DFT results

crystal  symmetry  system  method  remark  smallest-magnitude principal value of the ²⁷Al hyperfine tensor [MHz]  aluminum-27 A-tensor principal value ranked second by magnitude [MHz]  largest-magnitude principal component of A(²⁷Al) [MHz]
wurtzite AlN  P63mc  Os on Al's site, charge +3, spin 1, about C3v symmetry, nucleus: Al with 4 N at 1.84 to 2.03 Å, 3.1 Å from the atom with the most spin, mean of 3 alike  HSE06  the isotropic part lacks core polarization  6.88  7.21  12.3
alpha-Al$_{2}$O$_{3}$  R$\bar{3}$c, no. 167  manganese-on-aluminum substitution, charge +1, spin 3/2, about C3 symmetry, nucleus: Al with 6 O at 1.85 to 1.96 Å, 3.28 Å from the atom with the most spin, mean of 3 alike  HSE06  the isotropic part lacks core polarization  1.36  1.43  3.54